DFT results

r²SCAN+rVV10 predicts that monoclinic Cd3ClF5 [P2/m] has a volume per atom of 14.6 A^3/atom.
DD-RSH-CAM with spin-orbit coupling predicts that ZnGaAsS [R3m] has an offset of the lowest direct gap above the band gap calculated with DD-RSH-CAM of 0.00 eV.
DFT (r2SCAN) predicts that the (010) face of monoclinic Ti3VMo [P2_1/m] has a workfunction of 4.47 eV.
an optimally tuned hybrid with spin-orbit coupling gives triclinic Cd2B2O5 [P-1] a calculated energy band gap of 5.72 eV.
the study of doping limits (r²SCAN, against HSE06's band edges) gives orthorhombic Sr2Ga2O5 [Pbca] a depth of the n-type pinning level below the bottom of the conduction band of 0.01 eV.
DFT (r2SCAN) gives rhombohedral V13Mo26C26O [R3] (no spin) a formation enthalpy of -0.28 eV per atom.
PBE0 predicts that rhombohedral Mg2MnWO6 [R3] has a formation enthalpy of -2.42 eV per atom.
DFT (r2SCAN) gives the (01-15) surface of GaGeO2 [R-3m] a workfunction of 4.92 eV.
DFT (r2SCAN) predicts that Li3As [P63/mmc] has a net spin moment of 0.00 μB/atom.
hybrid DFT (HSE06) gives hexagonal BaSn3O4 [P-62c] a calculated energy band gap of 2.58 eV.
DFT (r2SCAN) predicts that the (10-12) face of hexagonal Zr10Ga3Sb3 [P-62m] has a workfunction of 3.91 eV.
DFT (r2SCAN) gives CaLaPt [P4/mmm] a formation enthalpy of -0.88 eV per atom.
the study of a defect (r²SCAN+rVV10, against HSE06's band edges) gives interstitial Ag in Bi3SbTe6 [P21/m] a defect formation energy (DFE) with EF at the center of the band gap, under defect-favoring growth conditions of 0.06 eV and an interstitial E_f at EF = Eg/2 (elemental chemical potential) of 0.05 eV.
r²SCAN+rVV10 predicts that the (30-2) face of monoclinic C2SO4F4 [P2_1/c] has a surface energy γ of 0.13 J/m^2.
r²SCAN+rVV10 gives orthorhombic Hf3Se [Cmcm] a volume per atom of 19.8 A^3/atom.
hybrid DFT (HSE06) predicts that tetragonal Mg4Hg11MnSe16 [I-42m] has a calculated energy band gap of 0.85 eV.